First-principles data

clean (100)-oriented TiN surface, reaction Y(MeCp)3 → C18H20Y* + H* (by C-H scission, with the H going to the surface's N; Y(MeCp)3 = tris(methylcyclopentadienyl)yttrium), 1.16 nm² cell, gas at 10 Pa | transition-state theory on rev-vdW-DF2//r²SCAN+rVV10 (remark: this method missed its lab check on sticking probabilities; the product can fall back, so it assumes a further step that takes 1 s; with estimated vibrations) | log10(r_net / s⁻¹) per site at 150 °C, competing reactions neglected: -15.2 | log10(r_net / s⁻¹) per site at 250 °C, competing reactions neglected: -15.2 | log10(r_net / s⁻¹) per site at 350 °C, competing reactions neglected: -15.2 | log10(r_net / s⁻¹) per site at 450 °C, competing reactions neglected: -15.2
clean (110) facet of W, reaction TaCl5 → TaCl4* + Cl* at a full inhibitor layer of butanethiol (bound by BuSH → C4H9S* + ½ H2; 6.1 per nm²), 1.48 nm² cell, gas at 10 Pa | transition-state theory on rev-vdW-DF2//r²SCAN+rVV10 (remark: not checked against measurements; a higher saddle may lie on the way; an unconfirmed saddle; the inhibitors move aside, over an unknown barrier; the product can fall back, so it assumes a further step that takes 1 s; with estimated vibrations) | log10(r_net / s⁻¹) per site at 250 °C, competing reactions neglected: -33.3 | log10(r_net / s⁻¹) per site at 400 °C, competing reactions neglected: -29.1 | log10(r_net / s⁻¹) per site at 550 °C, competing reactions neglected: -26.3
NH2- and H-passivated Si(100)-(2×1) with one of each on every dimer and the NH2 groups lined up on a single side of the row, reaction [C4H9S]* + Hf(NMe2)4 → NMe2* + [C4H9S]Hf(NMe2)3 (Hf(NMe2)4 = tetrakis(dimethylamido)hafnium) at a full inhibitor layer of butanethiol (bound by BuSH + NH2* → C4H9S* + NH3; 3.4 per nm²), 1.18 nm² cell, gas at 10 Pa | transition-state theory on HSE06-D3(BJ)//r²SCAN+rVV10 (remark: not checked against measurements; with estimated vibrations) | log10(r_net / s⁻¹) per site at 150 °C, competing reactions neglected: -25.0 | log10(r_net / s⁻¹) per site at 250 °C, competing reactions neglected: -21.3 | log10(r_net / s⁻¹) per site at 350 °C, competing reactions neglected: -18.7
Ru(0001), with a quarter layer of O in hcp hollows (2×2), reaction Ru(EtCp)2 → C14H17Ru* + H* (by C-H scission, on the surface's metal atoms; Ru(EtCp)2 = bis(ethylcyclopentadienyl)ruthenium) at a full inhibitor layer of (dimethylamino)trimethylsilane (bound by SiMe3(NMe2) → SiC3H9* + C2H6N*; 1.1 per nm²), less one molecule per cell,, 1.76 nm² cell, gas at 10 Pa | transition-state theory on optB88-vdW//r²SCAN+rVV10 (remark: not checked against measurements; assumes that the H is carried off; with estimated vibrations) | log10(r_net / s⁻¹) per site at 150 °C, competing reactions neglected: 4.2 | log10(r_net / s⁻¹) per site at 250 °C, competing reactions neglected: 4.1 | log10(r_net / s⁻¹) per site at 350 °C, competing reactions neglected: 4.1